compound  symmetry  theory  result
Ti₃AsS₃  P6₃/m  r²SCAN  rigidity modulus 44 GPa; E-modulus 109 GPa
SbAsO₄  P2₁/m  HSE06  ΔE_f -1.28 eV atom⁻¹
MgAs₂N₄  R3̄  r²SCAN  total magnetic moment per atom 0.00 Bohr magnetons per atom
Rb₃Ga₅As₁₄  P23  r2SCAN+rVV10  rigidity modulus 27 GPa; E-modulus 66 GPa
Mg₂Si₂As₃P  C2  r2SCANh  V/N 22.6 Å^3/atom
ScPt₅Ge  P4/mmm  LDA  ρ 16.72 g/cc; decomposition energy (negative if stable) -32 meV/atom; electronic DOS g(E_F) 0.37 per eV per atom
TiNb₂Se₆  P3̄m1  r2SCAN+rVV10  V/N 22.2 Å^3/atom
AgAuSc₂O₄  R3̄m  HSE06  calculated bandgap energy 2.61 eV